Calculated properties

Compound & Space group & Case & Theory & Remark & Isotropic part of the ¹³⁹La hyperfine tensor [MHz] & Anisotropic ¹³⁹La hyperfine coupling constant b (A∥ = a + 2b) [MHz] \\
\hline
hexagonal La2O3 & P-3m1 & aluminum-vacancy pair (Al_La–V_O), charge -2, spin 1, on the O site with 4 La at a mean 2.39 Å, about C1 symmetry, nucleus: La with 7 O at 2.31 to 2.75 Å, 8.73 Å from the atom with the most spin & r2SCAN on HSE06 geometries & hardly checked against measurements for such a metal; the ground state is unsure; probably depends on the cell's size; the orbital term is left out, and may be large; the isotropic part lacks core polarization & 12.5 & -0.28 \\
monoclinic ZrO2 & P21/c & lanthanum-niobium pair (La_Zr–Nb_Zr), charge +1, spin 1/2, about C1 symmetry, nucleus: La with 7 O at 2.31 to 2.43 Å, part of the defect, 4.39 Å from the atom with the most spin & DD-PBE0 on HSE06 geometries & a lower, rearranged state exists; the isotropic part lacks core polarization & 115 & 37.6 \\